SnF4 (001) surface, reaction Sn* + 4 F* + en(g) → Sn vacancy + SnF4(en)(g) (en = ethylenediamine) at a top Sn atom (originally bonded to 6 F), 1.65 nm² slab cell | ωB97M-V//r2SCAN+rVV10 (remark: not checked against measurements) | overall energy of reaction per atom etched: 1.94 eV
Si2H6 adsorbed on the Ni/Si-terminated (111) surface of NiSi precovered with 1.9 Me-amd per nm², 1.54 nm² cell, Me-amd: N,N'-dimethylacetamidinate | rev-vdW-DF2 (remark: this method missed its lab check on clean surfaces; an adsorbed state may be short-lived; the search may have missed a lower arrangement of the layer; the clean surface's cell may differ in width; it binds differently on the clean surface) | coverage-induced change in adsorption energy from the clean surface (positive if weaker): -0.02 eV
uncovered Ir(100) substrate, recoil ejection of Ir from the surface, surface-normal outward recoil of the topmost Ir (8 Ir-Ir bonds to the surface), lateral cell 1.18 nm², 0 K | r2SCAN+rVV10 on r2SCAN geometries (remark: the same calculation in r2SCAN missed its lab check on differences between elements' cohesive energies) | energy required to fully detach neutral Ir without re-optimisation of any atomic positions: 8.44 eV
platinum film growth reaction Pt(PF3)4(g) + 4 H2O2(g) → Pt(s) + 4 POF3(g) + 4 H2O(g) | rev-vdW-DF2 (remark: this method missed its lab check, putting depositions too far uphill) | electronic energy of reaction: -13.48 eV | ΔG at 200 °C with each gas at 1 bar: -15.40 eV | ΔG at 300 °C with each gas at 1 bar: -15.77 eV | ΔG at 400 °C with each gas at 1 bar: -16.12 eV
vitreous TiSi2O6, reaction Si-O + H2O → Si-OH + H-O of one molecule with one Si-O bond, site selected as typical, Si–O distance 1.61 Å, first shell of 4 O for the attacked Si and 2 Si for the leaving O, Si–O–Si = 155° | transition-state theory on r2SCAN+rVV10 (remark: not checked against measurements; a learned potential made the glass; other bonds change too; may be several orders of magnitude too high; the search is unsure in glasses with a metal; includes the molecule's move from another atom, where it may react more easily; no tunnelling or back reaction) | log10 rate coefficient (s⁻¹, molecule already at the bond, 25 °C): -15.9
zinc-blende GaAs (space group F-43m), N on As's site next to Se on As's site, charge 0, spin 1/2, about Cs symmetry, nucleus: Ga with 1 N at 2.07 Å and 3 As at 2.49 to 2.50 Å, 3.29 Å from the atom with the most spin | PBEsol on HSE06 geometries (remark: this charge is never the stable one; the cell is far too small for this state) | spin density integrated over the atom's Voronoi cell: 0.022 electrons
Ga7AlAs8 (space group F-43m), Be on Al's site, an ordered alloy, with the pure elements as reservoirs | r2SCAN with HSE06 band edges (remark: not checked against measurements) | ΔHf (EF = E_VBM + Eg/2): 0.62 eV | most stable charge state with the Fermi level at midgap: -1 e
hydroxylated monoclinic-phase HfO2 (-111), OH site density 2.3 per nm² terminal plus 2.3 per nm² bridging, reaction O-H* + Sb(OEt)3 → O-Sb(OEt)2* + EtOH (first ligand exchange), in-plane supercell area 1.31 nm² | rev-vdW-DF2//r2SCAN+rVV10 (remark: not checked against measurements) | reaction energy for the lowest-energy site found, between separated reactants and separated products: -1.52 eV
Rh(chd)(ads) → Rh(cyclo[CH2CHCHCHCHCH])(ads) + H(ads) on Rh(100), chd: 1,3-cyclohexadiene | RPBE//rev-vdW-DF2 (remark: this method puts whole depositions too far uphill; a bond is so stretched that an adsorbate may be little more than its pieces) | surface reaction energy ΔE, each adsorbate in its own cell: -0.19 eV
near-interface Ga vacancy, Al2O3 on (110) In0.5Ga0.5As, 1.0 Å into the In0.5Ga0.5As from interface 1, the upper (110) face of In0.5Ga0.5As against Al2O3, site bonded to 3 As + 1 O | HISS (remark: one site in one model; the defect moves or rebonds away from this site; includes a wider rearrangement of the stack; not converged with the cell's size; the same calculation in HSE06 missed its lab check) | Fermi level position above the In0.5Ga0.5As VBM where the stable charge state changes between +1 and -1: 0.36 eV
Al on Ti sites of the (131) twin boundary in the C54 polymorph of TiSi2, 1.37 solute atoms per square nanometre, a-axis shortest, c-axis longest | RPBE (remark: not checked against measurements) | segregation energy relative to the equivalent site in bulk TiSi2 (negative if bound), most stable site: -0.59 eV
amorphous multicomponent oxide with In, Ga and Zn cations in a mole ratio of 3:1:1, Ga atom (bonded to 5 O; 3.72 Å from the defect) at interstitial H (charge -1; as a hydroxyl; nearest metals Ga at 2.5 Å, In at 2.6 Å, In at 2.7 Å, Zn at 2.8 Å and In at 2.8 Å) | HSE06 on r2SCAN geometries (remark: such values missed their lab check; a learned potential made the glass; it may ionize in a larger cell; metals trap two of the electrons, and in HSE06 such forms are almost never as stable as charge +1) | C_Q (e²qQ/h) of ⁷¹Ga: -23.4 MHz
hydroxylated α-Al2O3 substrate, (0001) face, bridging OH site density 15.3 nm⁻², reaction O-H* + VOCl3 → O-VOCl2* + HCl (first ligand exchange), in-plane supercell area 1.37 nm² | r2SCAN+rVV10 (remark: the saddle covers only a later part of the step) | transition-state interatomic distance of the H–Cl bond made in the reaction: 1.63 Å | transition-state interatomic distance of the V–O bond made in the reaction: 1.70 Å | TS bond length of the O–H bond that is cleaved: 1.12 Å | TS bond length of the V–Cl bond that is cleaved: 3.11 Å | lower-bound estimate of the transition structure's imaginary frequency: 110 cm^-1
Mo (space group Im-3m), dissolved Cd | optB86b-vdW on r2SCAN geometries (remark: the same calculation in r2SCAN missed its lab check on differences between solutes) | equilibrium Ea for diffusion via vacancies, from the ground-state site: 3.74 eV
a-SiO2 with 4.1 OH/nm², etch step (*O)2SiF2 + HF(g) → (*O)SiF3 + *OH (HF breaking the Si-O back bond, with a neighbouring group of the surface as the proton's relay), 1.45 nm² cell, Si site starting with 1.58 and 1.58 Å bonds to F and 1.59 and 1.61 Å bonds to O | r2SCAN+rVV10 (remark: not checked against measurements; one patch of a glass that a learned potential made; one site of one small amorphous model; the surface is metastable, as it has a lower form) | reaction energy relative to the separated reactants: -0.40 eV | best-site reaction energy, ΔEr, with the separated reactants as the zero of energy: -0.55 eV
a Ga dangling bond (backed by three N) with added H near the interface of Si3N4 on GaN(1-100), 0.6 Å into the GaN from interface 1 | hybrid DFT (HSE06) (remark: one site in one model; a lower structure may be missing; not checked against measurements) | binding energy (positive if bound) relative to interstitial H 5.3 Å into the GaN, Fermi level at mid-gap of GaN: 0.23 eV | energy gained by moving H from an interstitial site 5.3 Å into GaN to the bound site, EF at the conduction-band edge of GaN: 2.46 eV
single CH4 molecule on freestanding single-layer h-BN with a 13-atom pore of the three rings around one B, its 9 edge atoms each terminated by one H | r2SCAN+rVV10 | zero-point contribution to the permeation TS energy with respect to the isolated gas-phase species: 0.028 eV
clean GaN(10-10) surface, ordered monolayer of the amine C18H39N (R-NH2 → RNH2*, R = octadecyl), grafting density 2.43 molecules/nm², 2 per simulation cell | rev-vdW-DF2 (remark: this kind of calculation missed its lab check; such tilts were far too large; protons moved, so the layer isn't quite the equation's product) | average inclination of the tails to the substrate normal: 64.5 deg
two-HF pathway for Al–N cleavage in the Al(OH)2(H2O)-NHAl(OH)2(H2O) model of AlN in aqueous solution, 3 extra explicit H2O, [preassociated etchant] = 1 M, via initial coordination of the entering group to the metal | PBE0-D3(BJ)/SMD//B3LYP-D4 (remark: this method missed its lab check; includes the metal's uptake of water; the metal may hold too few waters; forms with a further bridge, which can be much lower, were left out) | Gibbs free energy of association of the separated reactants into the reactant complex at 25 °C: -34.0 kJ mol⁻¹ | activation free energy from the separated reactants to the first transition state (Al–F bond formation) at 25 °C: -12.0 kJ mol⁻¹ | G(first intermediate) − G(separated reactants) at 25 °C (intermediate with the bond intact and a new non-water group on the metal): -68.3 kJ mol⁻¹ | ΔG(separated reactants → transition state 2) for forming the Al–F bond at 25 °C: -29.5 kJ mol⁻¹
tantalum nitride (TaN) (space group P-62m), phosphorus trapped by the tantalum vacancy, energetically most favorable Ta site, P adjacent to 3 N | DFT (r2SCAN) (remark: rough, from a coarse k-mesh) | relaxation volume ΔV_rel: -2.9 Å^3
HfSiO4 (space group I41/amd), Al on Si's site next to La on Hf's site, charge -1, spin 1/2, about C1 symmetry, nucleus: Hf with 8 O at 2.05 to 2.30 Å, 2.05 Å from the atom with the most spin | hybrid DFT (HSE06) (remark: the isotropic part lacks core polarization) | smallest-magnitude principal value of the ¹⁷⁷Hf hyperfine tensor: -18.2 MHz | intermediate-magnitude principal value of the ¹⁷⁷Hf hyperfine tensor: -19.0 MHz | hafnium-177 hyperfine interaction tensor eigenvalue farthest from zero: -19.6 MHz
LaF3 (0001) surface, reaction La(NH2)* + 2 F* → La vacancy + LaF2(NH2)(g) at a top La atom (originally bonded to 9 F), 1.33 nm² slab cell | rev-vdW-DF2//r2SCAN+rVV10 (remark: not checked against measurements) | desorption energy of the etching product: 5.37 eV
amorphous-phase In2O3, O atom (neighbours In at 2.15 Å (which has 5 O), In at 2.16 Å (6 O), In at 2.16 Å (6 O), In at 2.33 Å (6 O); 2.38 Å from the defect) at interstitial H (charge -1; as H on metal; nearest metals In at 1.7 Å, In at 2.2 Å, In at 2.6 Å, In at 2.8 Å and In at 2.9 Å) | HSE06 on r2SCAN geometries (remark: such values missed their lab check; a learned potential made the glass; usually not the lowest form at this charge) | ¹⁷O C_Q: 2.51 MHz | electric field gradient asymmetry parameter: 0.76
aqueous-phase reaction of HF plus H3O⁺ with the aluminum silicate model cluster Al(OH)2(H2O)–OSi(OH)3 that breaks the Al–O bond, 3 extra explicit H2O, [preassociated etchant] = 1 M, via initial coordination of the entering group to the metal | PBE0-D3(BJ)/SMD//B3LYP-D4 (remark: this method missed its lab check; includes the metal's uptake of water; the metal may hold too few waters; forms with a further bridge, which can be much lower, were left out) | Gibbs free energy of association of the separated reactants into the reactant complex at 25 °C: -54.1 kJ mol⁻¹ | ΔG(separated reactants → Al-O cleavage TS3) at 25 °C: -26.1 kJ mol⁻¹
amorphous multicomponent oxide with In, Ga and Zn cations in a mole ratio of 2:1:1, In atom (bonded to 6 O at 2.16 to 2.36 Å), quenched structure 8, no defects | HSE06 on r2SCAN geometries (remark: such values missed their lab check, which had only other elements; a learned potential made the glass) | ¹¹⁵In nuclear quadrupole coupling constant (C_Q): -178 MHz
a-InGaZnO4 (cooling rate 3 K/ps), Ga atom (with a share of the trapped electrons; neighbours O at 1.83, 1.84 and 1.93 Å; nearest metal Ga at 2.35 Å; 1.66 Å from the defect) at an O vacancy holding one H (charge -1; as H on metal; the missing O was bonded to 3 Ga; nearest metals Ga at 1.7 Å, Ga at 2.0 Å, Ga at 2.2 Å, Ga at 3.0 Å and Zn at 3.3 Å) | LAK ΔSCF on r2SCAN geometries (remark: not checked against measurements; a learned potential made the glass; metals trap two of the electrons, and in HSE06 such forms are almost never as stable as charge +1; without the cell's charged background, about 0.2 eV higher per unit of positive charge) | Ga 2p core-level binding energy shift relative to the Ga average in the defect-free film: -0.54 eV
an O vacancy with added H near the interface of amorphous La2O3 on amorphous SiO2, 1.8 Å into the amorphous La2O3 from interface 1 | DFT (r2SCAN) (remark: one site in one model; the passivant doesn't stay bonded at the defect; includes a wider rearrangement of the stack; an unsure charge correction; the same calculation in HSE06 missed its lab check) | +3/+1 trap level above the valence band edge of amorphous La2O3: 2.39 eV
diamond(111), with one H on each top C atom, after adsorbing 9.1 O per nm², removal of one surface atom as C(g), 0.88 nm² slab cell | RPBE//r2SCAN+rVV10 (remark: not checked against measurements; an upper bound) | E_removal (easiest site found, any ligands from the surface): 11.01 eV
SiMe3(NHSiMe3) adsorbed on Si(100)-(2×1), with one F on each dimer atom, adsorbed without dissociation, 0.85/nm² | r2SCAN+rVV10 | smallest interatomic distance between non-bonded adsorbate H and surface F atoms: 2.46 Å
the gas-phase dissociative ionization e⁻ + BCl2(dmae) → BCl2⁺ + dmae + 2 e⁻, dmae: 2-dimethylaminoethoxo | CCSD(T)//ωB97X-D3(BJ) (remark: not checked against measurements) | thermochemical threshold at 0 K: 13.86 eV
gas-phase ion-pair formation e⁻ + ZrCl(NMe2) → ZrCl⁻ + NMe2⁺ (rearranged) + e⁻ | PBE0-D3(BJ)//ωB97X-D3(BJ) (remark: not checked against measurements; a ground state's spin is unsure) | thermochemical threshold at 0 K: 8.85 eV
tantalum ad-atom on a single freestanding sheet of 2H-phase WS2 | hybrid DFT (HSE06) (remark: the same atoms are lower as another defect; such values missed their lab check) | donor level (0/1+) above Ev: 1.10 eV | donor level (0/1+) below Ec: 1.26 eV | ε(+1/0) vs. vacuum: -5.01 eV | acceptor level (1-/0) above Ev: 2.14 eV | acceptor level (1-/0) below Ec: 0.22 eV | ε(0/-1) vs. vacuum: -3.97 eV